Formula  Space group  Case  Method  Remark  Surface energy per unit area [J/m²]
GaAlTe3(010) surface  Cc  12.6 Å slab  r²SCAN  -  0.35
scandium(III) telluride (Sc2Te3)  C2/c  (010) face, 6.1 Å slab  r²SCAN  -  0.40
Ca3PdGa3Ge2(10-10) surface  P-62m  17.9 Å slab  WC  doubtful: it includes the strain energy of another functional's geometry  1.02
La3FeC3  Cmcm  (110) surface, 13.4 Å film  HSE06  doubtful: it includes the strain energy of another functional's geometry  1.60
Ra2Sn(111) surface  Fm-3m  19.6 Å slab  PBEsol  -  0.30
MoSi2  Pnma  (001) surface, 12.5 Å film  r2SCAN+SOC  -  2.77
SrPd4Bi2(100) surface  P42/mnm  12.3 Å slab  PBEsol  -  0.77
Co8Pt3(100) surface  C2/m  11.7 Å slab  vdW-DF2  doubtful: it includes the strain energy of another functional's geometry  1.81